Compound, Space group, Case, Theory, Remark, Zr 3d core-level shift relative to the perfect crystal [eV], Initial-state Zr 3d binding-energy shift with respect to the pristine crystal [eV], Core-hole screening component of the zirconium 3d XPS chemical shift vs. the defect-free crystal [eV]
monoclinic ZrO2, P21/c, "S on O's site, charge +2, on the O site with 3 Zr at 2.05 to 2.16 Å, atom: Zr with 6 O at 2.04 to 2.28 Å and 1 S at 2.52 Å, 2.3 Å from the defect", r²SCAN ΔSCF, "such values missed their lab check, which had only other elements", 0.23, 0.42, -0.19